Compound, Space group, Case, Method, Remark, Isotropic ¹⁹⁵Pt hyperfine coupling constant A_iso [MHz]
diamond cubic Si, Fd-3m, "Pt on Si's site next to S on Si's site, charge -1, spin 1/2, about Cs symmetry, nucleus: Pt with 4 Si at 2.35 to 2.79 Å and 1 S at 2.40 Å, part of the defect and with the most spin", PBEsol on HSE06 geometries, "transition-metal guests' couplings missed their lab check; this charge is never the stable one; much of the isotropic part may be the PAW potential's error; the orbital term is left out, and may be large", -61.7
wurtzite AlN, P63mc, "Pt on Al's site, charge +1, spin 1, about C3v symmetry, nucleus: Pt with 4 N at 2.03 to 2.05 Å, part of the defect and with the most spin", DD-PBE0 on HSE06 geometries, "transition-metal guests' couplings missed their lab check; much of the isotropic part may be the PAW potential's error; the orbital term is left out, and may be large", -878